Calculated properties

Within r²SCAN, perovskite GdNiO$_{3}$ (Pnma, orthorhombic) is found to have a mass per unit volume of 8.17 g/cm3, an energy relative to competing phases of -66 meV atom⁻¹, an atomisation energy per atom of 5.90 eV/atom and a Fermi-level density of states of 0.11 per eV per atom.
Within r²SCAN, Zr$_{2}$Cd$_{3}$ (I4/mmm, tetragonal) is found to have a mass per unit volume of 8.07 g/cm3, an energy relative to competing phases of 2 meV atom⁻¹, an atomisation energy per atom of 3.06 eV/atom and a Fermi-level density of states of 0.53 per eV per atom.
Ca$_{2}$Pb$_{3}$V$_{3}$O$_{12}$F (P6$_{3}$/m, hexagonal) (spin polarization neglected) was studied in r²SCAN, where its mass per unit volume equals 5.77 g/cm3 and its atomisation energy per atom equals 5.49 eV/atom.
Within r2SCAN+rVV10, Mg$_{8}$Hg$_{3}$MoTe$_{12}$ (P1, triclinic) is found to have a mass per unit volume of 4.99 g/cm3, an energy relative to competing phases of 127 meV atom⁻¹ and an atomisation energy per atom of 2.82 eV/atom.
Within r2SCAN+rVV10, PbSnP$_{4}$N$_{8}$ (Pc, monoclinic) is found to have a mass per unit volume of 5.16 g/cm3 and an energy relative to competing phases of 2 meV atom⁻¹.
PdAl$_{2}$ (Im$\bar{3}$m, cubic) was studied in r²SCAN, where its mass per unit volume equals 5.46 g/cm3, its energy relative to competing phases equals 139 meV atom⁻¹, its atomisation energy per atom equals 4.29 eV/atom and its Fermi-level density of states equals 0.25 per eV per atom.
BaAl$_{2}$C$_{2}$ (P$\bar{3}$m1, trigonal) was studied in r²SCAN, where its mass per unit volume equals 4.68 g/cm3, its energy relative to competing phases equals 141 meV atom⁻¹ and its atomisation energy per atom equals 4.97 eV/atom.
Within r²SCAN, Hf$_{3}$Ti$_{3}$BBi$_{2}$ (P$\bar{6}$2m, hexagonal) is found to have a mass per unit volume of 10.74 g/cm3, an energy relative to competing phases of -16 meV atom⁻¹, an atomisation energy per atom of 5.25 eV/atom and a Fermi-level density of states of 0.21 per eV per atom.
Within r²SCAN, monoclinic Ga2S3 (Cc) is found to have a mass per unit volume of 3.58 g/cm3, an energy relative to competing phases of -31 meV atom⁻¹ and an atomisation energy per atom of 3.72 eV/atom. In the lab, it shows a density of 3.6 g/cm³ and a cohesive energy of 3.92 eV per atom (heats of formation).
Within r2SCAN+rVV10, Ag$_{3}$InF$_{6}$ (R3, rhombohedral) is found to have a mass per unit volume of 6.43 g/cm3, an energy relative to competing phases of 36 meV atom⁻¹ and an atomisation energy per atom of 3.57 eV/atom.
PbCdS$_{2}$ (R$\bar{3}$m, rhombohedral) was studied in r2SCAN+rVV10, where its mass per unit volume equals 6.94 g/cm3, its energy relative to competing phases equals 34 meV atom⁻¹ and its atomisation energy per atom equals 3.34 eV/atom.
HgMnGe$_{2}$Te$_{2}$O$_{12}$ (P$\bar{3}$, trigonal) was studied in r2SCAN+U, where its mass per unit volume equals 6.60 g/cm3 and its energy relative to competing phases equals 0 meV atom⁻¹.
Pt$_{3}$Ag$_{2}$Au$_{4}$ (C2/m, monoclinic) was studied in r2SCAN+rVV10, where its mass per unit volume equals 18.01 g/cm3, its energy relative to competing phases equals 6 meV atom⁻¹, its atomisation energy per atom equals 4.48 eV/atom and its Fermi-level density of states equals 0.37 per eV per atom.
CmC$_{2}$ (Cmcm, orthorhombic) was studied in r²SCAN, where its mass per unit volume equals 11.57 g/cm3, its energy relative to competing phases equals 63 meV atom⁻¹, its atomisation energy per atom equals 6.51 eV/atom and its Fermi-level density of states equals 0.16 per eV per atom.
Y$_{2}$MgGeO$_{6}$ (Pmc2$_{1}$, orthorhombic) was studied in r²SCAN, where its mass per unit volume equals 4.92 g/cm3, its energy relative to competing phases equals 58 meV atom⁻¹ and its atomisation energy per atom equals 6.17 eV/atom.
Within r2SCAN+U, La$_{6}$W$_{7}$O$_{30}$ (R$\bar{3}$, rhombohedral) is found to have a mass per unit volume of 7.63 g/cm3 and an energy relative to competing phases of 3 meV atom⁻¹.
InS$_{2}$ (P$\bar{3}$m1, trigonal) was studied in optB86b-vdW, where its mass per unit volume equals 4.76 g/cm3, its energy relative to competing phases equals 225 meV atom⁻¹ and its Fermi-level density of states equals 0.70 per eV per atom.
MgIr$_{2}$S$_{4}$ (Fd$\bar{3}$m, cubic) was studied in r²SCAN, where its mass per unit volume equals 6.82 g/cm3, its energy relative to competing phases equals 32 meV atom⁻¹ and its atomisation energy per atom equals 4.78 eV/atom.
Sc2NiRu (Fm-3m) was studied in r²SCAN, where its mass per unit volume equals 6.51 g/cm3, its energy relative to competing phases equals 6 meV atom⁻¹, its atomisation energy per atom equals 5.33 eV/atom and its Fermi-level density of states equals 0.33 per eV per atom.
Hf2TiOs2Pd2 (I4/mmm) was studied in r²SCAN, where its mass per unit volume equals 14.57 g/cm3, its energy relative to competing phases equals 61 meV atom⁻¹, its atomisation energy per atom equals 6.72 eV/atom and its Fermi-level density of states equals 0.33 per eV per atom.
Co$_{24}$TaSe$_{50}$ (P$\bar{3}$m1, trigonal) was studied in r2SCAN+rVV10, where its mass per unit volume equals 6.80 g/cm3, its energy relative to competing phases equals 59 meV atom⁻¹, its atomisation energy per atom equals 3.84 eV/atom and its Fermi-level density of states equals 0.48 per eV per atom.
Within HSE06, Ga8Al7PbAs15S (Cm) is found to have a mass per unit volume of 4.67 g/cm3 and an energy relative to competing phases of 59 meV atom⁻¹.
Ba$_{3}$Ge$_{4}$ (P4$_{2}$/mnm, tetragonal) was studied in PBEsol, where its mass per unit volume equals 5.61 g/cm3 and its energy relative to competing phases equals 3 meV atom⁻¹.
CuGeSiO5 (Pnnm) was studied in r2SCAN+U+rVV10, where its mass per unit volume equals 4.44 g/cm3 and its energy relative to competing phases equals 147 meV atom⁻¹.